First-principles data

Task: estimate the r²SCAN+rVV10 result for C12H28N4O2P2 (space group P-1, no. 2).
Answer: ΔH_f -0.2 eV per atom

Q: What does r²SCAN+rVV10 give for RbBi2Br7 (space group P-1, no. 2)?
A: The second-order elastic constant C11 is 20.7 GPa, the second-order elastic constant C12 is 11.4 GPa, the second-order elastic constant C13 is 11.7 GPa, the second-order elastic constant C22 is 24.7 GPa, the second-order elastic constant C23 is 12.1 GPa and the second-order elastic constant C33 is 26.5 GPa.